First-principles data

cubic intermetallic NiGaAl (F-43m) / r²SCAN / lowest optical phonon at the zone centre (negative if imaginary): 209.3 cm⁻¹ / electron-phonon coupling constant λ: 0.376 / electrons' mean free path at 300 K: 12.43 nm